Computed values

Σ83 (735)[11-2] symmetric tilt grain boundary in fcc Rh by r²SCAN (remark: this method missed its lab check) → γGB 1.398 J m⁻², excess volume per area, ΔV/A 0.28 angstrom